crystal, symmetry, functional, density of states within about 0.2 eV of the Fermi level [states/eV per atom]
tetragonal Ta8Cu, I4/mmm, LDA (VWN), 0.947